First-principles data

Within optB88-vdW//rev-vdW-DF2, dissociation of adsorbed AlH$_{3}$Cl into AlH$_{2}$Cl* and H* on Al-terminated Ni$_{2}$Al$_{3}$(10$\bar{1}$1) (remark: the same calculation in rev-vdW-DF2 missed its lab check) is found to have an activation barrier from the adsorbed reactant of 0.38 eV.